First-principles data

r²SCAN run on Hf6PdGa2 (P-62m), (10-10) surface, 6.7 Å film finished: work function = 4.1 eV
HSE run on rhombohedral Ir4Ni (R-3m, #166), (10-11)-oriented surface, 4.6 Å thick finished: work function = 5.3 eV
HISS run on IrRh2NiAl4 (R-3m), (10-10) surface, 6.0 Å film finished: work function = 4.5 eV
r²SCAN run on HfZrTi2As2 (I4mm), (100) surface, 3.7 Å film finished: work function = 3.8 eV